First-principles data

Calculations on NiRhNbO6 [P42nm] with r2SCAN+U and HSE06 (remark: signs depend on the cell's orientation) yield a piezoelectric strain coefficient (d15) of -2.3 pC/N, a piezoelectric strain coefficient (d31) of 8.1 pC/N and a piezoelectric strain coefficient (d33) of -10.1 pC/N. With DFT-r2SCAN, we obtain for chalcopyrite silver aluminium diselenide [I-42d] (remark: signs depend on the cell's orientation) a piezoelectric strain coefficient (d14) of 13.1 pC/N and a piezoelectric strain coefficient (d36) of 2.8 pC/N. Calculations on orthorhombic RuAsP [Pmn21] with DFT-r2SCAN (remark: signs depend on the cell's orientation) yield a piezoelectric strain coefficient (d15) of -0.1 pC/N, a piezoelectric strain coefficient (d24) of 0.2 pC/N, a piezoelectric strain coefficient (d31) of -0.6 pC/N, a piezoelectric strain coefficient (d32) of -0.2 pC/N and a piezoelectric strain coefficient (d33) of 0.4 pC/N. With r2SCAN+rVV10 and r2SCAN, we obtain for monoclinic InGa2As3 [Cc] (remark: signs depend on the cell's orientation) a piezoelectric strain coefficient (d11) of -1.1 pC/N, a piezoelectric strain coefficient (d12) of 1.1 pC/N, a piezoelectric strain coefficient (d13) of 0.0 pC/N, a piezoelectric strain coefficient (d15) of -1.9 pC/N, a piezoelectric strain coefficient (d24) of -1.7 pC/N and a piezoelectric strain coefficient (d26) of 2.2 pC/N. Calculations on monoclinic Cu2HgSiSeS3 [Cm] with DFT-r2SCAN (remark: signs depend on the cell's orientation) yield a piezoelectric strain coefficient (d31) of 1.1 pC/N, a piezoelectric strain coefficient (d32) of 0.4 pC/N, a piezoelectric strain coefficient (d33) of -0.3 pC/N and a piezoelectric strain coefficient (d35) of 0.7 pC/N. With r2SCAN+U and HSE06, we obtain for rhombohedral AgNi2RuO6 [R3] (remark: signs depend on the cell's orientation) a piezoelectric strain coefficient (d11) of -2.6 pC/N, a piezoelectric strain coefficient (d14) of 0.3 pC/N, a piezoelectric strain coefficient (d15) of -3.1 pC/N, a piezoelectric strain coefficient (d22) of 1.7 pC/N, a piezoelectric strain coefficient (d31) of 0.4 pC/N and a piezoelectric strain coefficient (d33) of -3.9 pC/N. With r2SCAN+rVV10 and r2SCAN, we obtain for trigonal ordered CdTe0.2Se0.8 [P3m1] (remark: signs depend on the cell's orientation) a piezoelectric strain coefficient (d15) of 11.1 pC/N, a piezoelectric strain coefficient (d22) of -1.2 pC/N, a piezoelectric strain coefficient (d31) of 3.8 pC/N and a piezoelectric strain coefficient (d33) of -7.4 pC/N. Calculations on orthorhombic BeGeAsP [I212121] with DFT-r2SCAN (remark: signs depend on the cell's orientation) yield a piezoelectric strain coefficient (d14) of 1.8 pC/N, a piezoelectric strain coefficient (d25) of 1.9 pC/N and a piezoelectric strain coefficient (d36) of 1.7 pC/N.